Calculated properties

formula, case, functional, remark, ¹⁷O C_Q [MHz]
low-density non-crystalline InGaZnO4 (mass density 4.75 g/cm³), "O atom (bonded to 2 In and 1 Ga; 3.37 Å from the defect) at an O vacancy (charge 0; the missing O was bonded to 2 In and 1 Ga; nearest metals In at 1.5 Å, Ga at 1.9 Å, Zn at 3.0 Å, In at 3.1 Å and Ga at 3.4 Å)", LAK on r²SCAN geometries, such values missed their lab check; a learned potential made the glass; includes a lasting rearrangement of the glass, 4.87